{"formula": "fluorinated wurtzite ZnO(10-10), with 11.9 F per nm²", "case": "surface F atom (bonded to Zn, and to Al of the adsorbate; 0.1 Å above the adsorbate-free surface's top heavy atom) beside reacted AlCl3 (split into AlCl2 (on F and O) and Cl (on Zn)), coverage 0.75 per nm²", "xc": "r²SCAN+rVV10", "remark": "the surface is metastable, as it has a lower form; other products may be lower", "r(F-Zn) [angstrom]": 2.03, "r(F_surf–Al_ads) [angstrom]": 1.75}
{"formula": "Ta2N", "sg": "P-31m", "case": "Ar migration by the interstitial mechanism, in the fastest direction, within the (001) plane", "xc": "r²SCAN+rVV10 + harmonic transition-state theory on rescaled r²SCAN geometries and vibrations", "remark": "not checked against measurements; the lowest interstitial has a host atom off its site, which may take a high barrier to reach; in the undisturbed crystal it would dissolve less, bind to vacancies more strongly and perhaps move faster; the small cell strains the saddle, raising its energy; most of the impurity would be trapped at vacancies, so a measured diffusivity would be lower", "common logarithm of the diffusion constant in m² s⁻¹ at 100 °C": -20.4, "common logarithm of the diffusion constant in m² s⁻¹ at 400 °C": -14.5, "common logarithm of the diffusion constant in m² s⁻¹ at 800 °C": -11.8, "diffusion activation energy Q (from the slope of the Arrhenius plot at 400 °C) [eV]": 0.98, "log10 of the diffusion pre-exponential factor D_0 (m²/s) at 400 °C": -7.2}